DFT results

Crystal  Space group  Theory  Remark  Total magnetic moment per atom [Bohr magnetons per atom]
TiGe<sub>2</sub>N<sub>4</sub>  Pnma, No. 62  r²SCAN+rVV10  -  0.00
Nb<sub>2</sub>Cr<sub>4</sub>C<sub>3</sub>  Pnma, No. 62  r2SCAN meta-GGA  -  0.00
NbSe  Pnma, No. 62  r²SCAN+rVV10  -  0.00
CrVTe<sub>4</sub>  P2/m, No. 10  r²SCAN+rVV10  -  0.83
Sm<sub>2</sub>Mn<sub>2</sub>AlGe<sub>2</sub>Si  Amm2, No. 38  r2SCAN meta-GGA  4f moments left out  0.00
MoS  R-3m, No. 166  r²SCAN+rVV10  -  0.00
NiGeRuO<sub>5</sub>  I4/mmm, No. 139  r²SCAN+U  -  0.00
FeInReO<sub>6</sub>  P-42<sub>1</sub>m, No. 113  r2SCAN meta-GGA  -  0.00